Computed values

Si2H6/CoSi2(111), clean surface, Si-Co-Si trilayer termination, coverage 0.91 per nm², intact / r²SCAN+rVV10 (remark: at best metastable, as a reacted form is lower in r2SCAN+rVV10; some Bader basins are ill defined) / sum of the net atomic Bader charges over the adsorbate: -0.04 e
CdMe2 adsorbed on bare Cu(111), coverage 1.14 per nm², intact / r²SCAN+rVV10 (remark: at best metastable, as a reacted form is lower in r2SCAN+rVV10) / sum of the net atomic Bader charges over the adsorbate: -0.03 e / ΔΦ: -0.40 eV
N2O on bare low-quartz SiO2(0001) with siloxane bridges, coverage 0.70 per nm², intact / r²SCAN+rVV10 / sum of the net atomic Bader charges over the adsorbate: -0.01 e / adsorption-induced vacuum level shift: 0.00 eV
HF(ads) on Si0.5Ge0.5(100)-(2×1)-Cl, with two Cl per dimer, one on each atom, coverage 0.82 per nm², intact / r²SCAN+rVV10 (remark: one random arrangement of the alloy) / sum of the net atomic Bader charges over the adsorbate: -0.06 e / adsorption-induced vacuum level shift: -0.12 eV
C2 adsorbed on Si-terminated NiSi2(111) / rev-vdW-DF2 / Bader net charge Q_ads: -1.60 e / ΔΦ (after minus before adsorption) at one adsorbate per 1.15 nm²: 0.12 eV / ω_max of the adsorbate (harmonic): 1758 cm⁻¹
SiI2N(C(CH3)(NCH(CH3)2))(CH(CH3)2)/CoSi(100) (Co/Si-terminated) / rev-vdW-DF2 (remark: some starts fell apart, so it may be short-lived) / Bader net charge Q_ads: -0.27 e / ΔΦ (after minus before adsorption) at one adsorbate per 1.56 nm²: -0.69 eV / ω_max of the adsorbate (harmonic): 3102 cm⁻¹
atomic F adsorbed on fluorinated MgO(111), with 13.1 bridging F per nm², coverage 1.09 per nm² / r²SCAN+rVV10 (remark: the gap nearly closes, so it's sensitive to the cell and method; a bond of the surface opens) / sum of the net atomic Bader charges over the adsorbate: -0.79 e / adsorption-induced vacuum level shift: 0.92 eV / absolute Hirshfeld spin moment of the adsorbate: 0.11 μB
Mo(N(CH3)2)3 adsorbed on a (110)-oriented, silicon-terminated Mo5Si3 substrate / rev-vdW-DF2 / Bader net charge Q_ads: -0.25 e / ΔΦ (after minus before adsorption) at one adsorbate per 1.68 nm²: -1.05 eV / ω_max of the adsorbate (harmonic): 3033 cm⁻¹
H2O on F/H-terminated AlN(10-10) (one F atop every surface Al, one H atop every surface N), coverage 1.08 per nm², intact / r²SCAN+rVV10 / sum of the net atomic Bader charges over the adsorbate: 0.03 e / adsorption-induced vacuum level shift: -0.75 eV
CH3C(O)CHC(CH2)O adsorbed on Si-terminated IrSi(011) (axes b < a < c) / rev-vdW-DF2 / Bader net charge Q_ads: -2.16 e / ΔΦ (after minus before adsorption) at one adsorbate per 1.57 nm²: -0.09 eV / ω_max of the adsorbate (harmonic): 3053 cm⁻¹
hydrogen adatom on chlorine-precovered rhodium (111) (6.0 × 10¹⁴ Cl atoms/cm²), 1.01 nm² cell / rev-vdW-DF2 / Bader net charge Q_ads: -0.13 e / Δφ on adsorption: 0.00 eV / ω_max of the adsorbate (harmonic): 1181 cm⁻¹
N(CH3)2 adsorbed on the Mo(321) surface / rev-vdW-DF2 / Bader net charge Q_ads: -0.51 e / ΔΦ (after minus before adsorption) at one adsorbate per 1.11 nm²: -0.41 eV / ω_max of the adsorbate (harmonic): 2995 cm⁻¹
SiMe2Cl2 adsorbed on bare Si(100), with buckled dimers (p(2×2)), coverage 0.85 per nm², intact / r²SCAN+rVV10 (remark: at best metastable, as a reacted form is lower in r2SCAN+rVV10) / sum of the net atomic Bader charges over the adsorbate: 0.02 e / adsorption-induced vacuum level shift: -0.76 eV
TiCl4 on hydroxylated m-HfO2 (-111) with 2.3 on-top OH, 2.3 bridging OH and 2.3 co-adsorbed H2O molecules per nm², coverage 0.76 per nm², intact / r²SCAN+rVV10 (remark: partly dissociated, with a bond stretched by over 18%; a bond of the surface opens) / sum of the net atomic Bader charges over the adsorbate: -0.45 e / adsorption-induced vacuum level shift: 0.86 eV
HF adsorbed on TiN(111), with a full layer of F in the places of the next N, coverage 1.08 per nm², intact / r²SCAN+rVV10 (remark: an idealized termination) / sum of the net atomic Bader charges over the adsorbate: -0.01 e / ΔΦ: 0.57 eV
Ru(PhEt)(chd) adsorbed on Ru(0001) precovered with 7.5 O per nm², 1.59 nm² cell, PhEt: ethylbenzene, chd: 1,3-cyclohexadiene / rev-vdW-DF2 / Bader net charge Q_ads: 0.22 e / Δφ on adsorption: -1.64 eV / ω_max of the adsorbate (harmonic): 3099 cm⁻¹